Computed values

[r²SCAN+rVV10] triclinic C₃₄H₃₀O₈ (P1̄, #2): nearest neighbours (C–H) = 1.08 Å, nearest neighbours (C–C) = 1.21 Å, nearest neighbours (C–O) = 1.21 Å
[DFT (r2SCAN)] cubic Sr₃Ir₄Zn₄ (I4̄3m, #217): nearest neighbours (Ir–Zn) = 2.45 Å, nearest neighbours (Sr–Zn) = 3.19 Å
[DFT (r2SCAN)] hexagonal Ca₂IrZn₃ (P6₃/mmc, #194): nearest neighbours (Zn–Zn) = 2.59 Å, nearest neighbours (Ir–Zn) = 2.69 Å, nearest neighbours (Ca–Ir) = 3.13 Å
[r²SCAN+rVV10] monoclinic Na₂CePuTe₄ (P2/m, #10): nearest neighbours (Pu–Te) = 3.15 Å, nearest neighbours (Ce–Te) = 3.19 Å, nearest neighbours (Na–Te) = 3.22 Å
[DFT (r2SCAN)] CaAgCu2F8 (I-4): nearest neighbours (Cu–F) = 1.87 Å, nearest neighbours (Ag–F) = 2.20 Å, nearest neighbours (Ca–F) = 2.21 Å
[DFT (r2SCAN)] orthorhombic Ba₆InSi₂ (Immm, #71): nearest neighbours (Si–Si) = 2.46 Å, nearest neighbours (Ba–Si) = 3.29 Å, nearest neighbours (Ba–In) = 3.61 Å
[DFT (r2SCAN)] trigonal SrCuAtO₆ (P312, #149): nearest neighbours (Cu–O) = 1.99 Å, nearest neighbours (At–O) = 2.00 Å, nearest neighbours (Sr–O) = 2.54 Å
[DFT (r2SCAN)] Eu(NH3)(BH4)2 (Pnma): nearest neighbours (N–H) = 1.02 Å, nearest neighbours (H–B) = 1.21 Å, nearest neighbours (H–Eu) = 2.45 Å